With DD-PBE0 on HSE06 geometries, we obtain for the point defect Ru_Zr in monoclinic zirconium oxide (charge -3, spin 1/2, about C1 symmetry, nucleus: Zr with 7 O at 2.01 to 2.30 Å and 1 Ru at 2.79 Å, 2.79 Å from the atom with the most spin) (remark: hardly checked against measurements for such a metal; this charge is never the stable one; the isotropic part is numerically unsure by about 3 MHz; the isotropic part lacks core polarization) a ⁹¹Zr isotropic hyperfine coupling constant of 1.83 MHz.